hydroxylated monoclinic HfO$_2$(-111) surface (2.3 terminal OH/nm², 2.3 bridging OH/nm²), Cl atom (bonded to Hf of the surface) of intact adsorbed SiMe2Cl2, θ = 0.76 nm⁻²
functional: PBEsol ΔSCF on r2SCAN+rVV10 geometries
remark: not checked against measurements; partly dissociated, with a bond stretched by over 18%; at best metastable, as a reacted form is lower
core-level Cl 2p3/2 binding-energy shift (relative to Cl bonded to Si in gaseous SiMe2Cl2): -2.60 eV